Calculated properties

- reaction MoF6(g) + B2H6(g) → Mo(s) + 2 BF3(g) + 3 H2(g): RPBE//rev-vdW-DF2 (remark: this method missed its lab check, putting depositions too far uphill) electronic reaction energy ΔE_r -4.52 eV, free energy of reaction, ΔG_r, at 200 °C and a partial pressure of 1 bar for each gas -6.59 eV, free energy of reaction, ΔG_r, at 300 °C and a partial pressure of 1 bar for each gas -6.96 eV, free energy of reaction, ΔG_r, at 400 °C and a partial pressure of 1 bar for each gas -7.32 eV
- reaction Ru(MeCp)2(g) + 24 H2O(g) → Ru(s) + 12 CO2(g) + 31 H2(g): rev-vdW-DF2 (remark: this method missed its lab check, putting depositions too far uphill) electronic reaction energy ΔE_r 10.92 eV, free energy of reaction, ΔG_r, at 200 °C and a partial pressure of 1 bar for each gas -3.58 eV, free energy of reaction, ΔG_r, at 300 °C and a partial pressure of 1 bar for each gas -5.47 eV, free energy of reaction, ΔG_r, at 400 °C and a partial pressure of 1 bar for each gas -7.45 eV
- reaction Rh(MeCp)(chd)(g) + 6 N2H4(g) → Rh(s) + 12 HCN(g) + 27/2 H2(g), chd: 1,3-cyclohexadiene: RPBE//rev-vdW-DF2 (remark: this method missed its lab check, putting depositions too far uphill) electronic reaction energy ΔE_r 11.74 eV, free energy of reaction, ΔG_r, at 200 °C and a partial pressure of 1 bar for each gas -4.50 eV, free energy of reaction, ΔG_r, at 300 °C and a partial pressure of 1 bar for each gas -7.11 eV, free energy of reaction, ΔG_r, at 400 °C and a partial pressure of 1 bar for each gas -9.75 eV
- reaction Ir(C2H4)2Cp(g) + 6 chd(g) → Ir(s) + 7 C6H6(g) + 7/2 H2(g) + 3 CH4(g), chd: 1,3-cyclohexadiene: RPBE//rev-vdW-DF2 (remark: this method missed its lab check, putting depositions too far uphill) electronic reaction energy ΔE_r -6.26 eV, free energy of reaction, ΔG_r, at 200 °C and a partial pressure of 1 bar for each gas -10.75 eV, free energy of reaction, ΔG_r, at 300 °C and a partial pressure of 1 bar for each gas -11.50 eV, free energy of reaction, ΔG_r, at 400 °C and a partial pressure of 1 bar for each gas -12.27 eV